Calculated properties

1. HfNi4Cu in #216, fixed TaNi4Cu cell: HISS+SOC DOS within ~0.2 eV of E_F 0.347 states/eV per atom